Simulation summary

Sc$_3$WHf$_3$N$_8$ (R-3m, rhombohedral) by vdW-DF-C09 (remark: doubtful: it includes the strain energy of another functional's geometry) → E$_f$ -2.04 eV per atom
SrFeN$_2$ (P2$_1$/c, monoclinic) by HSE06 (remark: doubtful: it includes the strain energy of another functional's geometry) → E$_f$ -0.06 eV per atom
MnFe$_5$Co$_2$ (Cmm2, orthorhombic) by MACE-MPA-0 (machine-learned potential) → E$_f$ 0.03 eV per atom
LaNdAl$_2$O$_2$Se$_4$ (Cm, monoclinic) by MACE-MPA-0 (machine-learned potential) → E$_f$ -2.04 eV per atom
Co$_2$Al$_3$Ga (Pn-3m, cubic) by HSE06 (remark: doubtful: it includes the strain energy of another functional's geometry) → E$_f$ -0.07 eV per atom
Nb$_2$ZrVB$_3$ (Cm, monoclinic) by HSE06 → E$_f$ -0.49 eV per atom
ScZr4Ru5 (P4/mmm) by PBEsol → E$_f$ -0.64 eV per atom
Hf$_3$Co$_2$Si$_3$ (Cmcm, orthorhombic) by PBEsol → E$_f$ -0.91 eV per atom
Ba$_3$Sc$_4$O$_9$ (R-3m, rhombohedral) by SevenNet-l3i5 (machine-learned potential) → E$_f$ -3.22 eV per atom
Hf$_2$PtSi$_3$ (Fmmm, orthorhombic) by optPBE-vdW → E$_f$ -0.59 eV per atom
Hg$_3$SeTe$_2$ (Imm2, orthorhombic) by PET-OMAD-S (machine-learned potential) → E$_f$ -0.15 eV per atom
Ag$_2$CdSiSe$_2$Te$_2$ (C2, monoclinic) by HSE06 (remark: doubtful: it includes the strain energy of another functional's geometry) → E$_f$ -0.37 eV per atom
Zr$_2$Ir (I4/mcm, tetragonal) by r²SCAN → E$_f$ -0.76 eV per atom
ZrNbV4Ir2 (Pm) by PBEsol → E$_f$ -0.39 eV per atom
Au$_2$AgPd$_7$Sn$_2$ (Cm, monoclinic) by PBEsol → E$_f$ -0.28 eV per atom
Hf$_5$Ru$_4$In (P4/mmm, tetragonal) by r²SCAN+SOC (remark: doubtful: it includes the strain energy of another functional's geometry) → E$_f$ -0.71 eV per atom
BaPb$_2$C$_2$O$_6$F$_2$ (R-3m, rhombohedral), free-standing 2D crystal, thickness 1 layer by rVV10 → E$_f$ -2.06 eV per atom
In$_3$Sn (Pm-3m, cubic) by HSE06 (remark: doubtful: it includes the strain energy of another functional's geometry) → E$_f$ 0.04 eV per atom
bismuth niobate (BiNbO$_4$) (C2/c, monoclinic) by MACE-MPA-0 (machine-learned potential) → E$_f$ -2.24 eV per atom
Pd2P (Cmc21) by HSE06 (remark: doubtful: it includes the strain energy of another functional's geometry) → E$_f$ -0.58 eV per atom
Ta$_2$W$_3$Mo$_2$ (R-3m, rhombohedral) by LDA (remark: doubtful: it includes the strain energy of another functional's geometry) → E$_f$ -0.12 eV per atom
ScGaAl (Pnma, orthorhombic) by BEEF-vdW (remark: doubtful: it includes the strain energy of another functional's geometry) → E$_f$ -0.51 eV per atom
Li$_{12}$Ta$_3$BiO$_{16}$ (R3m, rhombohedral) by MACE-MPA-0 (machine-learned potential) → E$_f$ -2.39 eV per atom
SrPt$_3$Si$_2$ (P6/mmm, hexagonal) by AM05 → E$_f$ -0.88 eV per atom